DFT results

tantalum nitride (TaN) in #187, Sn in solid solution, chemical-potential range limited by precipitation of the pure elements or by vacancies forming spontaneously, without other compounds as competing phases
functional: RPBE on r2SCAN geometries
remark: not checked against measurements; this route is in doubt
activation energy for interstitial diffusion at equilibrium under Ta-rich conditions, referenced to the most stable site: 13.16 eV
activation energy for interstitial diffusion at equilibrium under N-rich conditions, referenced to the most stable site: 15.05 eV